DFT results

perovskite BaZrO3 with 1 substitutional Ba_Zr and 1 V_O in 8 formula units, lowest arrangement found, stress-free, space group P1 by r2SCAN+rVV10 (remark: not checked against measurements) -> computed bandgap energy 3.48 eV